{"formula": "otherwise H-saturated Si(110)", "case": "reaction H2O(g) → OH* + H* (dissociative adsorption) at two bonded surface atoms (bare Si and bare Si), surface cell area 1.25 nm²", "xc": "r2SCAN+rVV10", "zero-point correction to the activation barrier (from the adsorbed state) [eV]": -0.15, "zero-point correction to the transition-state energy (relative to the separated reactants) [eV]": -0.04, "zero-point correction to the adsorption energy before reaction [eV]": 0.11, "zero-point correction to the reaction energy (from the separated reactants to the product) [eV]": 0.02}
{"formula": "hcp ruthenium", "sg": "P6_3/mmc", "xc": "PBEsol + Boltzmann transport", "phonon-limited resistivity at 295 K (along a) [μΩ cm]": 6.50, "phonon-limited resistivity at 295 K (along c) [μΩ cm]": 5.01, "phonon-limited resistivity at 295 K (averaged over directions) [μΩ cm]": 5.92}
{"formula": "amorphous Al2O3 with 7.2 OH per nm²", "case": "full inhibitor layer of CF3COOH (bound by CF3COOH + OH* → C2O2F3* + H2O), 1.11 nm² cell, 3.6 molecules per nm²", "xc": "r2SCAN+rVV10", "remark": "one patch of a glass that a learned potential made; the slab has a lower form", "mean length of the O-Al bonds to the surface [Å]": 1.90, "mean Bader charge of a molecule's largest adsorbed fragment [e]": -0.88, "change in the cell's dipole moment from the uninhibited surface (positive if its positive end points outward) [e Å]": -0.83}
{"formula": "molybdenum (111) surface with adsorbed CHC", "case": "1.2 nm² surface supercell", "xc": "rev-vdW-DF2", "remark": "lies above a mixture of thinner and denser layers in rev-vdW-DF2", "work function (11.6 per nm²) [eV]": 4.30, "mean Bader charge per adsorbate (11.6 per nm²) [e]": -0.95}
{"formula": "amorphous InGaZnO4", "case": "O atom (bonded to 2 In and 2 Ga; 3.83 Å from the defect) at interstitial H (charge -1; as H on metal; nearest metals Ga at 1.8 Å, In at 1.9 Å, Ga at 2.7 Å, Zn at 3.0 Å and In at 3.1 Å)", "xc": "r²SCAN", "remark": "such values missed their lab check; a learned potential made the glass; usually not the lowest form at this charge", "quadrupole coupling C_Q of ¹⁷O [MHz]": -2.90, "field-gradient asymmetry η": 0.86}
{"formula": "amorphous SiO2 with 4.1 OH per nm²", "case": "reaction Ru(tmm)(CO)3 → Ru(tmm)(CO)2* + CO (Ru(tmm)(CO)3 = tricarbonyl(trimethylenemethane)ruthenium) at a full inhibitor layer of acetic acid (bound by AcOH + OH* → C2H3O2* + H2O; 3.4 per nm²), less one molecule per cell,, 1.45 nm² cell", "xc": "HSE06-D3(BJ)//r2SCAN+rVV10", "remark": "not checked against measurements; one patch of a glass that a learned potential made; the slab has a lower form", "transition-state energy (relative to the separated reactants) [eV]": 1.18, "activation barrier (from the adsorbed state) [eV]": 1.82, "shift of the transition-state energy by the inhibitor (inhibited less uninhibited surface, each at its best site) [eV]": 0.23, "reaction energy (from the separated reactants to the adsorbed products) [eV]": 1.00, "reaction energy (from the separated reactants to the separated products) [eV]": 1.28}
{"formula": "amorphous HfO2 with 6.7 OH per nm²", "case": "reaction [C6H6N]* + Ru(tmm)(CO)3 → [C6H6N]Ru(tmm)(CO)2* + CO (Ru(tmm)(CO)3 = tricarbonyl(trimethylenemethane)ruthenium) at a full inhibitor layer of aniline (bound by aniline + OH* → C6H6N* + H2O; 4.2 per nm²), less one molecule per cell,, 1.19 nm² cell, gas at 10 Pa", "xc": "transition-state theory on optB88-vdW//r2SCAN+rVV10", "remark": "not checked against measurements; from a constrained structure, not a true saddle; one patch of a glass that a learned potential made; with estimated vibrations", "log10 of the net rate per site in s⁻¹, ignoring competing reactions (150 °C)": -20.8, "log10 of the net rate per site in s⁻¹, ignoring competing reactions (250 °C)": -16.9, "log10 of the net rate per site in s⁻¹, ignoring competing reactions (350 °C)": -14.3}
{"formula": "the reaction CCN* → CN* + C* on Al-terminated γ-TiAl(110)", "xc": "r2SCAN+rVV10//rev-vdW-DF2", "remark": "not checked against measurements; the slab's lower magnetic state isn't used", "reaction energy (each species adsorbed separately) [eV]": 0.16}
{"formula": "transition state for C diffusion into Al/Rh-terminated RhAl(110)", "case": "θ_C = 1.3 atoms/nm², between the lowest energy minima in the depth ranges 0–2.15 Å and 2.15–4.3 Å", "xc": "rev-vdW-DF2", "largest displacement of a host atom [Å]": 0.49, "strain energy of the host lattice [eV]": 1.64}
{"formula": "BuNH2 adsorbed on bare TiN(100)", "case": "0.86 intact molecules per nm²", "xc": "r2SCAN+rVV10", "shortest bond from adsorbate N to surface Ti [Å]": 2.31, "largest change in C-N bond length on adsorption [Å]": 0.015}
{"formula": "ZrCu2P2", "sg": "P-3m1", "case": "r2SCAN structure", "xc": "r2SCAN + spin-orbit coupling + Boltzmann transport with a constant relaxation time", "remark": "the same calculation in r2SCAN missed its lab check on Hall coefficients for a constant mean free path; the mean Hall coefficient's sign depends on the scattering that is assumed", "ordinary weak-field Hall coefficient at 295 K (negative if electron-like) (field along a) [×10⁻¹⁰ m³/C]": -5.05, "ordinary weak-field Hall coefficient at 295 K (negative if electron-like) (field along c) [×10⁻¹⁰ m³/C]": 21.3, "ordinary weak-field Hall coefficient at 295 K (negative if electron-like) (averaged over directions) [×10⁻¹⁰ m³/C]": 3.73}